## isolated neutral Ca–Tl atom pair, lowest-energy state found, with respect to the isolated atoms
scalar-relativistic r2SCAN results
remark: not checked against measurements; lacks spin-orbit coupling, which matters here
interaction energy at a separation of 1.6 Å: 19.23 eV
interaction energy at a separation of 1.8 Å: 9.334 eV
interaction energy at a separation of 2 Å: 4.299 eV
interaction energy at a separation of 2.2 Å: 1.688 eV
interaction energy at a separation of 2.4 Å: 0.370 eV
interaction energy at a separation of 2.6 Å: -0.226 eV

## isolated neutral N–Ni atom pair, lowest-energy state found, with respect to the isolated atoms
scalar-relativistic MP2 results
remark: not checked against measurements; far from CCSD(T), as second order isn't enough
interaction energy at a separation of 1.2 Å: 1.432 eV
interaction energy at a separation of 1.3 Å: -2.405 eV
interaction energy at a separation of 1.4 Å: -4.268 eV